{"formula": "two-atom system of uncharged Ta and Hg in free space", "case": "lowest electronic state found, unrestricted calculation", "xc": "scalar-relativistic r²SCAN", "expectation value of S² (1.6 Å apart)": 8.76, "expectation value of S² (1.8 Å apart)": 8.76, "expectation value of S² (2 Å apart)": 8.76, "expectation value of S² (2.2 Å apart)": 8.76, "expectation value of S² (2.4 Å apart)": 8.76, "expectation value of S² (2.6 Å apart)": 8.76}